Calculated properties

| crystal | symmetry | theory | result |
|---|---|---|---|
| VFeCoRh | I-4m2 | r²SCAN | log moment slope with log volume 1.28; hydrostatic bulk modulus 185 GPa |
| Cs₂CaHgSb₂ | Ibam | r2SCAN+rVV10 | energy of formation -0.72 eV per atom |
| C₃H₈Cl₄N₂O₂W | P2₁/c | r2SCAN+rVV10 | cohesive energy with spin-orbit coupling 4.20 eV/atom |
| IrIn | C2/m | r²SCAN | mean Bader charge (Ir) -0.80 e; mean Bader charge (In) 0.80 e |